Computed values

HSE predicts that Ca2CuO3 [Immm] (-3% uniaxial strain along [100], other dimensions held) has a lowest zone-center optical phonon frequency (negative if imaginary) of 161.2 1/cm. r²SCAN+rVV10 predicts that Sn2Cd2S3Te [Amm2] (remark: doubtful: it relaxed to a cell whose proportions differ from the given one's by over 8%) has a lowest zone-center optical phonon frequency (negative if imaginary) of -35.48 1/cm. MACE-MPA-0 (machine-learned potential) predicts that GaInB2As3Sb [Cm] has a lowest zone-center optical phonon frequency (negative if imaginary) of 42.61 1/cm. HSE gives Nb2GaC MAX phase [P63/mmc] (-0.75% biaxial strain in the (0001) plane) a lowest zone-center optical phonon frequency (negative if imaginary) of 83.84 1/cm. MACE-MPA-0 (machine-learned potential) predicts that Si4GeSn3 [Pmm2] ((010) in-plane biaxial strain of +0.8%) has a lowest zone-center optical phonon frequency (negative if imaginary) of 63.76 1/cm. r²SCAN predicts that CuLiTi4 [Cmmm] has a lowest zone-center optical phonon frequency (negative if imaginary) of 125.1 1/cm. rVV10 predicts that Pt3MoSe2Te6 [P3m1] has a lowest zone-center optical phonon frequency (negative if imaginary) of 11.75 1/cm. HSE predicts that W2SrO6 [C2/m] ((001) biaxial strain, ε∥ = -1.5%, ε⊥ = 0) has a lowest zone-center optical phonon frequency (negative if imaginary) of 111.5 1/cm.